DFT (LDA) gives a neutral Sn-on-Te antisite (site 2 of 2) in Sn2SSeTe2 (P3m1) (24-atom cell) a density of electronic states g(E) within roughly 0.4 eV on either side of the Fermi level of 0.420 states/eV per atom.
DFT-PBE predicts that VNbO4 (vanadium niobium oxide) (Cmmm) has a density of electronic states g(E) within roughly 0.4 eV on either side of the Fermi level of 0.532 states/eV per atom, a DOS spin polarization near EF of 82.29 % and a largest single-site spin moment (m_max) of 1.295 Bohr magnetons.
TPSS predicts that an oxygen substitutional on nitrogen (next to 2 Ti and 4 Zr) in Zr4TiCN4 (Immm) (12.5% O-doped) has a density of electronic states g(E) within roughly 0.4 eV on either side of the Fermi level of 0.334 states/eV per atom.
DFT-r2SCAN predicts that Mo substituting for Fe (site 2 of 3) in Fe3Ni4 (R3m) (16.7% Mo) has a density of electronic states g(E) within roughly 0.4 eV on either side of the Fermi level of 0.971 states/eV per atom, a DOS spin polarization near EF of -61.82 %, a total spin magnetic moment of the cell of 19.62 Bohr magnetons and a largest single-site spin moment (m_max) of 2.978 Bohr magnetons.
rev-vdW-DF2 gives NbSSe (P-3m1) (remark: doubtful) a density of electronic states g(E) within roughly 0.4 eV on either side of the Fermi level of 0.709 states/eV per atom.
DFT-PBEsol gives a zinc substitutional on copper (site 1 of 3) in Ag3Cu3AlSn intermetallic (Pm) (1 of 12 replaced) a density of electronic states g(E) within roughly 0.4 eV on either side of the Fermi level of 0.272 states/eV per atom.
DFT-r2SCAN predicts that ordered Ga0.5In0.5Sb (Cm) has a density of electronic states g(E) within roughly 0.4 eV on either side of the Fermi level of 0.384 states/eV per atom.
DFT-PBE gives CuAl2-type Ta2Ni (I4/mcm) a density of electronic states g(E) within roughly 0.4 eV on either side of the Fermi level of 0.907 states/eV per atom.